compound & space group & case & method & result \\
\hline
Mo & Im$\bar{3}$m, No. 229 & ruthenium impurity atom on the (110) facet, unreconstructed, with the step along [1-11], on the vicinal (5 4 -1) surface with terraces 11.5 Å wide, one Ru per 8.1 Å of step, with Ru in place of a step-edge Mo atom & r2SCAN+rVV10 on rescaled PBEsol geometries & Ru magnetic moment 0.0 Bohr magnetons \\
NbB2 & P6/mmm & Ru migration by the interstitial mechanism & r2SCAN & local magnetic moment on Ru in the most stable configuration 0.0 Bohr magnetons; relaxation volume in the lowest-energy state 23.5 Å³; minimum Ru-B distance in the ground state 1.99 Å \\